trigonal Sn5Ge7 (P3), phosphorus incorporated on the germanium sublattice (next to 1 Ge and 3 Sn), 1-in-21 replacement / DFT-PBEsol (remark: doubtful) / substitution energy E_sub: 0.0 eV
orthorhombic SeO2 (Pmc2_1), bismuth incorporated on the selenium sublattice (site 2 of 2), 1-in-8 replacement / MS0 (remark: doubtful: it includes the strain energy of another functional's geometry) / substitution energy E_sub: -0.1 eV
HfZrMoN3 (P63mc), Sn substituting for Mo, 1 in 8 / vdW-DF (remark: doubtful: it includes the strain energy of another functional's geometry) / substitution energy E_sub: 3.3 eV
tetragonal Zr2Si (I4/mcm), indium incorporated on the silicon sublattice, 1-in-8 replacement / DFT-r2SCAN / substitution energy E_sub: 2.1 eV
Rb4KF5 (I4/m), Sr substituting for Rb, 1 in 12 / BEEF-vdW (remark: doubtful: it includes the strain energy of another functional's geometry) / substitution energy E_sub: 0.1 eV
CdSe (Fm-3m), Gd substituting for Cd, 1 in 16 / PET-OMat-S (machine-learned potential) / substitution energy E_sub: -3.5 eV
rhombohedral Y8CTe3S3 (R-3m), phosphorus incorporated on the sulfur sublattice, 1-in-6 replacement / DFT-HSE06 / substitution energy E_sub: 0.6 eV
trigonal CaPdSn (P31m), copper incorporated on the palladium sublattice (next to 6 Ca and 3 Sn), 1-in-9 replacement / DFT-PBEsol / substitution energy E_sub: 1.2 eV